Task: estimate the PET-OMAD-S (machine-learned potential) result for PtAu (space group R-3m).
Answer: volume per atom 15.9 A^3/atom

Task: estimate the DFT-PBE result for HfWMo2N4 (space group C2/m).
Answer: average DOS within approximately ±0.2 eV of the Fermi level 0.366 states/eV per atom

Task: estimate the GFN1-xTB (tight binding) result for AlB$_3$N$_4$ (space group Imm2) (remark: doubtful: it relaxed to a cell whose proportions differ from the given one's by over 8%).
Answer: theoretical E$_g$ 0.64 eV

Q: What does DFT-PBEsol give for CdMnSSe (space group R3m) (-2% (0001) biaxial strain)?
A: The volume per atom is 18.9 A^3/atom.

Task: estimate the DFT-PBE result for a sheet of ZrSSe.
Answer: average in-plane Young's modulus of the sheet 66.23 N/m

Task: estimate the DFT (r2SCAN) result for GdNaInHg (space group P4/nmm).
Answer: maximum local spin moment 7.155 μ_B

Q: What does hybrid DFT (HSE06) give for a sheet of HfZrSnS$_6$ (+2.4% equibiaxial in-plane strain)?
A: The ionization potential (IP) is 7.43 eV.

Task: estimate the vdW-DF-C09 result for GaAl$_2$B$_3$N$_6$ (space group Cm) (+1.5% strain applied along the [010] axis) (remark: doubtful).
Answer: harmonic mean of the directional hole effective masses 0.794 mₑ

Task: estimate the PET-OMat-S (machine-learned potential) result for FeSe$_2$ (space group P6$_3$/mmc) (remark: doubtful: it includes the strain energy of another functional's geometry).
Answer: E − E(Pnnm) 170.5 meV per atom

Q: What does SevenNet-l3i5 (machine-learned potential) give for half-Heusler LiZnAs (space group F-43m)?
A: The arithmetic mean of the Voigt and Reuss shear moduli is 30.65 GPa, the Young's modulus (Voigt–Reuss–Hill average) is 77.05 GPa, the elastic stiffness c11 is 85.67 GPa, the elastic stiffness c12 is 36.45 GPa, the elastic stiffness c44 is 35.49 GPa and the Voigt-Reuss-Hill Poisson ratio ν$_{VRH}$ is 0.257.

Q: What does DFT-PBE give for ordered Al$_{0.5}$Ga$_{1.5}$O$_3$ (space group Cm) (-1% strain applied along the [001] axis) (remark: doubtful)?
A: The harmonic mean of the directional hole effective masses is 3.550 mₑ.

Task: estimate the PW91 result for ZrIr3Si3Ge (space group Pm).
Answer: theoretical E$_g$ 0.00 eV

Task: estimate the SevenNet-0 (machine-learned potential) result for ZnSnN$_2$ (space group R3m).
Answer: volume per atom 14.1 A^3/atom

Task: estimate the PBE+D3(BJ) result for InGa3Se2S2 (space group P3m1) (+2% uniaxial strain along [11-20], other dimensions held).
Answer: harmonic mean of the directional hole effective masses 0.275 mₑ, total energy per atom referenced to zero strain 2.413 meV per atom and uniaxial stress (tension positive) 1.686 GPa

Task: estimate the PBE+D3(BJ) result for TaSnSe4 (space group P2/m).
Answer: N(E$_F$) 0.490 states/eV per atom

Q: What does DFT-PBEsol give for Sc$_3$InAl$_2$N$_6$ (space group P3m1) (external pressure of 4 GPa)?
A: The volume change is -1.750 %.

Task: estimate the SevenNet-l3i5 (machine-learned potential) result for AuScZn$_2$ (space group Fm-3m).
Answer: volume per atom 16.7 A^3/atom

Task: estimate the DFT-PBEsol result for Lu$_2$YN$_3$ (space group Immm).
Answer: lowest ω$_{opt}$(Γ) (< 0 if imaginary) 116.4 1/cm

Q: What does RPBE give for RbLaZr$_2$O$_6$ (space group P4/mmm)?
A: The volume per atom is 14.8 A^3/atom.

Task: estimate the DFT-PBEsol result for purple plague (AuAl$_2$) (+1.5% axial strain along [001] at fixed cross-section).
Answer: mean nearest-neighbour distance 2.611 Å, shortest Au–neighbor distance in the first coordination shell 2.611 Å and maximum first-shell bond length around gold 2.611 Å

Q: What does DFT-PBE give for a sheet of AgBiCl$_4$ (remark: doubtful)?
A: The electron band mass is 0.66 mₑ.

Task: estimate the DFT-PBE result for Cr$_4$Al$_{13}$Si$_4$ (space group F-43m).
Answer: unit-cell parameter a 10.90 Å
As measured, Cr4Al13Si4 (F-43m) has a = 10.917 Å (α).

Q: What does rVV10 give for SnGe$_4$SeTe$_4$ (space group Cm) (-2% (100) biaxial strain)?
A: The harmonic mean of the directional hole effective masses is 0.210 mₑ, the total energy per atom referenced to zero strain is 3.819 meV per atom and the average in-plane normal stress (+ tensile, − compressive) is -1.063 GPa.

Task: estimate the DFT (r2SCAN) result for BaSr$_3$VO$_6$ (space group R-3c).
Answer: maximum local spin moment 0.950 μ_B